Calculated properties

At the DFT (PBEsol) level, germanium at the Σ5 (310)[001] symmetric tilt grain boundary in fcc rhodium (one impurity atom per 0.91 nm²) (remark: only its sign in r2SCAN was checked against measurements) shows a Rice-Wang change in cleavage work per impurity atom (negative when embrittling), impurity at its minimum-energy site on either cleaved surface of -1.00 eV. According to DFT (PBEsol), the Sb-for-Si substitution at the coincidence interface of N-terminated wurtzite AlN(000-1) on tetragonal MoSi2(110) (one solute per 0.71 nm² of interface, lattice-matched at 4:9 surface cells with a 0.1° twist, mismatch strain of -2.8% and -3.1% taken up by AlN) (remark: the same calculation in r2SCAN missed its lab check; an idealized interface, with no sites tried inside the AlN; may depend strongly on the coverage; the conductor would break within itself first; the fracture surfaces are metastable; includes a transfer of charge that parted faces wouldn't have) has a Rice-Wang change in cleavage work per impurity atom (negative when embrittling), impurity left on the AlN side of the cleaved interface of -4.69 eV. At the r2SCAN meta-GGA level, Bi solute at the Σ5(310)[001] STGB in bcc Mo (one impurity atom per 0.78 nm²) (remark: only its sign was checked against measurements) shows a Rice-Wang change in cleavage work per impurity atom (negative when embrittling), impurity at its minimum-energy site on either cleaved surface of -3.45 eV and a segregation-induced change in ideal work of fracture per unit area, solute at its most stable site on either fracture surface of -0.70 J m-2. According to r2SCAN meta-GGA, Co on an Al site at the Σ9 (221)[1-10] symmetric tilt grain boundary of CsCl-structured RuAl (one impurity atom per 0.80 nm²) (remark: not checked against measurements; may not be fully relaxed; the fracture surfaces are metastable) has a Rice-Wang change in work of separation per solute atom, solute left in its as-cleaved position (negative if embrittling) of 0.14 eV, a segregation-induced change in ideal work of fracture per unit area, solute staying at its as-cleaved site of 0.03 J m-2 and a ΔE_seg,surf vs substitutional site in bulk RuAl, as-cleaved solute position, negative if bound of -0.05 eV. According to DFT (PBEsol), Ti at the coincidence-site interface formed by joining Cu(111) to W(110) (solute coverage 1 atom per 1.11 nm², 10:8 coincidence cell, 5.3° rotation, W strained -0.3% and -2.3%) (remark: the same calculation in r2SCAN missed its lab check; an idealized interface, with no sites tried inside the W; the conductor would break within itself first) has a Rice-Wang ΔW_sep per solute, solute retained on the cleaved W surface (< 0 embrittling) of 0.45 eV. At the RPBE level, substitutional P_Ti at the coincidence-site interface of C54-structure TiSi2(001) with TiN(111) terminated by N (one solute atom per 1.38 nm², matched at 7:19 surface cells, rotated by 4.2°, TiN strained by -3.1% and -3.6%, with a the shortest axis and c the longest) (remark: the same calculation in r2SCAN missed its lab check; an idealized interface, with no sites tried inside the TiN; the fracture surfaces are metastable; the conductor would break within itself first) shows a Rice-Wang change in cleavage work per impurity atom (negative when embrittling), impurity left on the TiSi2 side of the cleaved interface of -4.12 eV. According to r2SCAN meta-GGA, Sn substituting for Ti at the (113) twin boundary in C54 TiSi2 (one solute atom per 0.72 nm², with a the shortest axis and c the longest) (remark: not checked against measurements; the fracture surfaces are metastable) has a Rice-Wang change in cleavage work per impurity atom (negative when embrittling), impurity at its minimum-energy site on either cleaved surface of -2.50 eV, a segregation-induced change in ideal work of fracture per unit area, solute at its most stable site on either fracture surface of -0.56 J m-2 and an energy to transfer the solute from a substitutional site in bulk TiSi2 to its most stable site on either fracture surface of -4.56 eV. At the r2SCAN meta-GGA level, Ru at the coincidence-lattice interface between Rh(111) and Si-terminated 3C-SiC(111) (one solute per 0.75 nm² of interface, lattice-matched at 4:3 surface cells with a 30° twist, mismatch strain of 0.7% and 0.7% taken up by SiC) (remark: this method missed its lab check; an idealized interface, with no sites tried inside the SiC; the conductor would break within itself first; includes a transfer of charge that parted faces wouldn't have) shows a Rice-Wang change in cleavage work per impurity atom (negative when embrittling), impurity left on the SiC side of the cleaved interface of 0.09 eV and a solute-induced change in the work of separation per unit area, with the solute left on the SiC fracture surface of 0.02 J m-2.